Computed values

We ran HSE06 on TaZrSr₂O₆ (space group P1̄, #2) and found that its density of states within about 0.4 eV of the Fermi level is 0.203 states/eV per atom.
We ran r2SCAN on SnRh₂Y (space group P4/mmm, #123) and found that its density of states within about 0.4 eV of the Fermi level is 0.575 states/eV per atom.